Computed values

According to rev-vdW-DF2, the reaction CH3I* → CH3* + I* on Al-terminated NiAl(100) has a carbon-iodine distance in the activated complex (bond being broken) of 2.61 Å, a ν_imag of the transition state (magnitude, slab frozen) of 265 cm⁻¹, a q_ads(TS), net Bader charge of -0.63 e and a ΔZPE‡ (forward) of -0.06 eV.